Calculated properties

| crystal | symmetry | measured | method | result |
|---|---|---|---|---|
| HgPbS2 | P4/mmm, tetragonal | - | DFT-PBEsol | theoretical density 8.528 g/cm^3; ⟨dNN⟩ 2.832 Å; average distance from Pb to its 6 nearest neighbors 2.843 Å; average distance from Hg to its 6 nearest neighbors 2.843 Å |
| SiGeC2 | P31m | - | DFT-PBEsol | theoretical density 4.497 g/cm^3; ⟨dNN⟩ 1.770 Å; unit cell dimension a 5.420 Å; unit-cell parameter c 5.431 Å; average distance from Ge to its 3 nearest neighbors 1.998 Å; average distance from Si to its 3 nearest neighbors 1.890 Å |
| ordered SnGe0.5Si1.5N4 | Pm, monoclinic | - | DFT (r2SCAN) | theoretical density 4.765 g/cm^3; ⟨dNN⟩ 1.785 Å; unit cell dimension a 7.997 Å; unit-cell parameter b 3.097 Å; unit-cell parameter c 8.094 Å; β (conventional cell) 118.3 degrees |
| La6In8ICl | I4/m | - | DFT-PBEsol | theoretical density 7.173 g/cm^3; ⟨dNN⟩ 2.972 Å; unit cell dimension a 8.647 Å; unit-cell parameter c 11.85 Å; average distance from Cl to its 6 nearest neighbors 3.067 Å; average distance from I to its 6 nearest neighbors 3.247 Å |
| Zr5TiO6 | P-6, hexagonal | - | DFT-PBE | theoretical density 6.583 g/cm^3; ⟨dNN⟩ 2.176 Å; unit cell dimension a 5.269 Å; unit-cell parameter c 6.295 Å; average distance from Ti to its 3 nearest neighbors 2.206 Å; average distance from Zr to its 3 nearest neighbors 2.211 Å |
| ordered Ta0.75Nb0.25N | C2, monoclinic | - | DFT (r2SCAN) | theoretical density 13.25 g/cm^3; ⟨dNN⟩ 2.216 Å; unit cell dimension a 4.109 Å; unit-cell parameter b 10.27 Å; unit-cell parameter c 4.109 Å; β (conventional cell) 90.03 degrees |
| ordered Hf0.5Ti0.5SnS2.5Se1.5 | Pm, monoclinic | - | r2SCAN+D3(BJ) | theoretical density 5.108 g/cm^3; ⟨dNN⟩ 2.537 Å; unit cell dimension a 6.415 Å; unit-cell parameter b 3.637 Å; unit-cell parameter c 12.00 Å; β (conventional cell) 91.08 degrees |
| ordered Mg0.5Zn0.5SiO3 | Cm, monoclinic | - | DFT-PBEsol | theoretical density 4.212 g/cm^3; ⟨dNN⟩ 1.764 Å; unit cell dimension a 12.04 Å; unit-cell parameter b 2.833 Å; unit-cell parameter c 5.813 Å; β (conventional cell) 105.8 degrees |
| Rb4F2BrCl | P4/m, tetragonal | - | DFT-PBE | theoretical density 3.350 g/cm^3; ⟨dNN⟩ 2.945 Å; unit cell dimension a 7.949 Å; unit-cell parameter c 3.884 Å; average distance from Br to its 14 nearest neighbors 3.731 Å; average distance from Cl to its 14 nearest neighbors 3.677 Å |
| ordered AlSb0.5As0.5 | Pmn21, orthorhombic | - | DFT-PBEsol | theoretical density 4.011 g/cm^3; ⟨dNN⟩ 2.510 Å; unit cell dimension a 4.189 Å; unit-cell parameter b 8.399 Å; unit-cell parameter c 5.899 Å; average distance from Sb to its 4 nearest neighbors 2.649 Å |
| InGa2AlAsN3 | Cm | - | DFT (r2SCAN) | theoretical density 5.101 g/cm^3; ⟨dNN⟩ 1.978 Å; unit cell dimension a 13.69 Å; unit-cell parameter b 3.413 Å; unit-cell parameter c 6.103 Å; β (conventional cell) 114.6 degrees |
| Cs2TiF6 | P-3m1, trigonal | density 4.1 g/cm³, a = 6.15, c = 4.96 Å (hexagonal, X-ray diffraction) | DFT-PBEsol | theoretical density 4.338 g/cm^3; ⟨dNN⟩ 2.153 Å; unit cell dimension a 6.150 Å; unit-cell parameter c 4.997 Å; average distance from Cs to its 12 nearest neighbors 3.157 Å |
| Ni3PtGe2Si2 | Pm, monoclinic | - | DFT-PBE | theoretical density 8.613 g/cm^3; ⟨dNN⟩ 2.346 Å; unit cell dimension a 5.388 Å; unit-cell parameter b 3.482 Å; unit-cell parameter c 5.885 Å; β (conventional cell) 90.13 degrees |
| cubic BaTiO3 | Pm-3m | density 6.02 g/cm³ (cubic), a = 4.012 Å (perovskite) | DFT-PBE | theoretical density 5.928 g/cm^3; ⟨dNN⟩ 2.180 Å; unit cell dimension a 4.027 Å; average distance from Ba to its 12 nearest neighbors 2.848 Å |
| Al6SbP2As3 | P31m, trigonal | - | DFT-PBEsol | theoretical density 3.438 g/cm^3; ⟨dNN⟩ 2.428 Å; unit cell dimension a 6.948 Å; unit-cell parameter c 6.590 Å; average distance from P to its 4 nearest neighbors 2.377 Å; average distance from Sb to its 4 nearest neighbors 2.646 Å |
| TlInPb2I6 | Amm2, orthorhombic | - | DFT-PBE | theoretical density 5.733 g/cm^3; ⟨dNN⟩ 3.304 Å; unit cell dimension a 11.96 Å; unit-cell parameter b 4.689 Å; unit-cell parameter c 15.44 Å; average distance from Tl to its 8 nearest neighbors 3.745 Å |
| wurtzite SiC | - | density 3.2 g/cm³ (2H wurtzite, single crystal, X-ray density, X-ray diffraction) | DFT (r2SCAN) | theoretical density 3.223 g/cm^3; ⟨dNN⟩ 1.882 Å; average distance from Si to its 4 nearest neighbors 1.886 Å; average distance from C to its 4 nearest neighbors 1.886 Å |
| ordered Ga0.25Al0.75Sb0.25As0.75 | Pm, monoclinic | - | DFT (r2SCAN) | theoretical density 4.229 g/cm^3; ⟨dNN⟩ 2.482 Å; unit cell dimension a 6.734 Å; unit-cell parameter b 4.092 Å; unit-cell parameter c 7.085 Å; β (conventional cell) 90.00 degrees |
| Ta6CN2 | P312, trigonal | - | DFT-PBEsol | theoretical density 15.70 g/cm^3; ⟨dNN⟩ 2.150 Å; unit cell dimension a 5.294 Å; unit-cell parameter c 4.904 Å; average distance from N to its 6 nearest neighbors 2.150 Å; average distance from C to its 6 nearest neighbors 2.157 Å |
| Hf4C3N | Pm-3m, cubic | - | DFT (LDA) | theoretical density 13.46 g/cm^3; ⟨dNN⟩ 2.275 Å; unit cell dimension a 4.551 Å; average distance from N to its 6 nearest neighbors 2.275 Å; average distance from C to its 6 nearest neighbors 2.275 Å |
| YSc3AlN5 | Imm2, orthorhombic | - | DFT-PBE | theoretical density 4.575 g/cm^3; ⟨dNN⟩ 2.203 Å; unit cell dimension a 3.175 Å; unit-cell parameter b 4.606 Å; unit-cell parameter c 15.93 Å; average distance from Sc to its 6 nearest neighbors 2.268 Å |
| ordered Ni2Zn0.5Cd0.5O4 | I-4, tetragonal | - | DFT-PBEsol | theoretical density 6.262 g/cm^3; ⟨dNN⟩ 1.896 Å; unit cell dimension a 5.937 Å; unit-cell parameter c 8.132 Å; average distance from Zn to its 4 nearest neighbors 1.997 Å; average distance from Cd to its 4 nearest neighbors 2.097 Å |
| chalcopyrite CuAlSe2 | - | density 4.7 g/cm³ (chalcopyrite), a = 5.617, c = 10.92 Å (chalcopyrite, 298 K) | DFT (LDA) | theoretical density 4.958 g/cm^3; ⟨dNN⟩ 2.375 Å; unit cell dimension a 5.511 Å; unit-cell parameter c 10.96 Å; average distance from Al to its 4 nearest neighbors 2.395 Å |
| Al4Sb2AsBi | I-42m | - | DFT-PBE | theoretical density 4.533 g/cm^3; ⟨dNN⟩ 2.598 Å; unit cell dimension a 6.151 Å; unit-cell parameter c 24.61 Å; average distance from Sb to its 4 nearest neighbors 2.697 Å; average distance from As to its 4 nearest neighbors 2.532 Å |